In the lab, Fe2O3 (R-3c) shows a mean surface energy of 1.357 J/m².
Q: What does r²SCAN+U+rVV10 give for the (11-20) surface plane of α-iron(III) oxide (space group R-3c, no. 167)?
A: The surface energy is 1.75 J m-2.